Calculated properties

formula, symmetry, system, method, remark, result
CuAl₂VN₄, No. 31, -, r2SCAN, -, mass per unit volume 4.34 g/cm³; energy relative to competing phases 140 meV atom⁻¹; cohesive energy of the solid 5.38 eV/atom
BaHgTe₂, No. 140, -, HSE06, -, calculated smallest direct gap 1.42 eV
NaMo₂(PO₄)₃, No. 5, -, r²SCAN+U, -, mass per unit volume 3.44 g/cm³; energy relative to competing phases -5 meV atom⁻¹
CsTiV₂W₈Si₂₂N₄₄ (010) surface, No. 6, -, r2SCAN, -, surface energy σ 0.08 J/m²
Mg₁₁InSe₈S₄ (10-1) surface, No. 1, -, r2SCAN, perhaps lowered by a distortion, surface energy σ 0.74 J/m²
SrCu₂HfO₄, No. 13, -, "the study of doping limits (r²SCAN, against HSE06's band edges)", -, "lowest Fermi level attainable by p-type doping, referenced to the VBM -0.27 eV; n-type dopability limit below the conduction-band minimum (CBM) 1.93 eV"
CsHf₂Ge₂S₂, No. 139, -, r²SCAN+rVV10, -, ΔH_f -1.07 eV/atom
CuAl3PN5, P21, (102) surface, r²SCAN+rVV10, -, surface energy σ 2.19 J/m²
Ti₇Ge₁₆OsO₄₈, No. 3, -, HSE06, -, calculated fundamental gap including spin–orbit effects 1.96 eV; mass per unit volume 4.39 g/cm³; energy relative to competing phases 39 meV atom⁻¹
CuZrTaS5, Cmc21, -, r2SCAN, -, V/N 22.5 Å³/atom
Be2Al5Si2As9, C222, Ga on Si's site, "the study of a defect (r²SCAN, against HSE06's band edges)", -, "defect formation energy E_f (E_F at midgap, most favorable chemical potentials) -0.16 eV"
α-ThSi2-type LaGe2, I41/amd, elements: metals, r2SCAN, another defect is cheaper, minimum anti-site pair energy 4.88 eV